Computed values

When Sn3CuTi5 [P63/mcm] is calculated with DFT (r2SCAN), the formation enthalpy is -0.38 eV per atom.
We ran DFT (r2SCAN) on Zn2GeS4(100) [I-42m] and found that its surface energy is 0.45 J/m^2.
When SrSn3Se4 [Pm] is calculated with DFT (r2SCAN), the computed E_g (direct) is 0.86 eV.
When Y4Ba3O9 [R-3] is calculated with r2SCAN+rVV10, the formation enthalpy is -3.52 eV per atom.
We ran r2SCAN+rVV10 on Ag3ZnAl2 [Pmmn] and found that its bulk modulus B_0 is 110 GPa.
We ran r2SCAN+rVV10 on a neutral Te vacancy in Bi2GeTe4 [R-3m] (Te-rich) and found that its E_f is 1.65 eV.
When ScAg3Cl6 [R-3] is calculated with r2SCAN+rVV10, the cell volume per atom is 22.9 A^3/atom.
We ran DFT (r2SCAN) on the (103) surface of La3Pd4Sb4 [Immm] and found that its surface energy is 0.85 J/m^2.
When BaCaSn2 [Pmmn] is calculated with DFT (r2SCAN), the density is 4.91 g/cm³, the energy relative to the most stable decomposition products is 23 meV atom⁻¹, the atomisation energy per atom is 3.44 eV per atom and the DOS(E_F) is 0.37 per eV per atom.
When BiSc3B4O12 [R32] is calculated with r2SCAN+rVV10, the formation enthalpy is -3.00 eV per atom.
When the (0001) surface of GdAg3Se3 [R-3] is calculated with DFT (r2SCAN), the E_vac − E_VBM is 5.68 eV.
When BeNi2 [I4/mmm] is calculated with DFT (r2SCAN) (remark: the magnetic order is undecided), the largest atomic magnetic moment is 0.19 μB, the magnetization is 0.00 T, the abs(P(E_F)) is 0.00 % and the energy gain of the FM state over the most stable alternative spin configuration is -1 meV per magnetic atom.
When Rh4Hf3Si4 [Immm] is calculated with DFT (r2SCAN), the formation enthalpy is -1.05 eV per atom.
When FeSc35Sb18P18 [P3m1] is calculated with DFT (PBEsol), the bulk modulus B_0 is 84 GPa.
When MoTa7 [Im-3m] is calculated with DFT (r2SCAN), the average surface energy of the equilibrium crystal shape is 2.74 J/m^2, the Wulff area fraction of the main facet family is 51.1 %, the flatness of the equilibrium crystal habit is 1, the crystal elongation from the Wulff construction is 1, the Wadell sphericity of the Wulff polyhedron is 0.97 and the nanoparticle formation energy (size 5 nm) is 0.345 eV per atom.
When Sc6O5(131) [C2/m] is calculated with DFT (r2SCAN), the E_vac − E_F is 2.32 eV.
We ran hybrid DFT (HSE06) on W4CuLa2RbO16 [P1] and found that its computed E_g (direct) is 3.29 eV, its computed E_g^SOC is 3.15 eV, its density is 6.76 g/cm³ and its energy relative to the most stable decomposition products is 35 meV atom⁻¹.
When SrY2O4 (strontium yttrium oxide) [Pnma] is calculated with hybrid DFT (HSE06), the magnetic moment per atom is 0.00 μ_B/atom.
We ran r2SCANh on SnTe8Se7O32 [P1] and found that its computed E_gap is 4.15 eV.
When a dilute Ru solute in TiAlN2 [R-3m] is calculated with DFT (r2SCAN), the solution energy of Ru is 1.06 eV, the solution enthalpy ΔH_sol of Ru at the solid solubility limit is 1.06 eV and the misfit volume of Ru is 0.0 Å3.
When RhOsSc2(331) [Fm-3m] is calculated with DFT (r2SCAN), the E_vac − E_F is 3.89 eV.
We ran DFT (PBEsol) on Ga4In2O9 [C2/m] and found that its formation enthalpy is -1.82 eV per atom.
When Fe4Zr3Ge4 [Immm] is calculated with DFT (r2SCAN), the largest atomic magnetic moment is 2.43 μB, the magnetization is 0.00 T, the abs(P(E_F)) is 0.00 % and the energy gain of the FM state over the most stable alternative spin configuration is -8 meV per magnetic atom.
We ran r2SCAN+rVV10 on Ag3GeTe4 [Pm-3m] and found that its modulus of rigidity is 26 GPa and its Young's modulus E is 70 GPa.